Calculations on hexagonal Ca2CuP3Zn2 in P63/mmc with r2SCAN shifted to the HSE06 gap yield a long-wavelength index of refraction of 3.09, a clamped-ion dielectric permittivity ε(∞) of 9.56, a refractive index at 589 nm of 3.57, a long-wavelength Δn of 0.097, a Δn(589 nm) of 0.185 and a direct absorption edge (α = 1 μm⁻¹) of 2.33 eV.
With r2SCAN shifted to the HSE06 gap + SOC, we obtain for hexagonal BePo in P63mc a long-wavelength index of refraction of 2.88, a clamped-ion dielectric permittivity ε(∞) of 8.32, a refractive index at 589 nm of 3.23, a long-wavelength Δn of 0.051, a Δn(589 nm) of 0.137 and a direct absorption edge (α = 1 μm⁻¹) of 1.91 eV.
With r2SCAN+rVV10 shifted to the HSE06 gap, we obtain for monoclinic Cl5RbSrZn in C2/c a long-wavelength index of refraction of 1.61, a clamped-ion dielectric permittivity ε(∞) of 2.60, a refractive index at 589 nm of 1.63, a long-wavelength Δn of 0.016, a Δn(589 nm) of 0.016 and an Abbe value of 47.
With r2SCAN+rVV10 shifted to the HSE06 gap, we obtain for alpha-Cl2Pd a long-wavelength index of refraction of 2.20, a clamped-ion dielectric permittivity ε(∞) of 4.84, a refractive index at 589 nm of 2.35, a long-wavelength Δn of 0.530, a Δn(589 nm) of 0.611 and a direct absorption edge (α = 1 μm⁻¹) of 2.84 eV. When Cl2Pd (Pnnm) is measured, the refractive index is 2.17 (Cl2Pd type, at 589 nm, middle principal value).
With r2SCAN+U shifted to the HSE06 gap, we obtain for monoclinic CuF6NiSr in C2 a long-wavelength index of refraction of 1.45, a clamped-ion dielectric permittivity ε(∞) of 2.09, a refractive index at 589 nm of 1.45, a long-wavelength Δn of 0.033, a Δn(589 nm) of 0.036 and an Abbe value of 93.
Calculations on monoclinic AsLaO3 in P21/c with r2SCAN shifted to the HSE06 gap yield a long-wavelength index of refraction of 2.00, a clamped-ion dielectric permittivity ε(∞) of 4.01, a refractive index at 589 nm of 2.05, a long-wavelength Δn of 0.079, a Δn(589 nm) of 0.083 and an Abbe value of 34.
Calculations on Tl3Mg2Br7 in Cmmm with r2SCAN shifted to the HSE06 gap + SOC yield a long-wavelength index of refraction of 2.06, a clamped-ion dielectric permittivity ε(∞) of 4.25, a refractive index at 589 nm of 2.14, a long-wavelength Δn of 0.036, a Δn(589 nm) of 0.045 and an Abbe value of 18.
With r2SCAN+U shifted to the HSE06 gap, we obtain for monoclinic FMn6O11 in Cm a long-wavelength index of refraction of 2.93, a clamped-ion dielectric permittivity ε(∞) of 8.59, a refractive index at 589 nm of 2.81, a long-wavelength Δn of 0.271, a Δn(589 nm) of 0.682 and a direct absorption edge (α = 1 μm⁻¹) of 1.36 eV.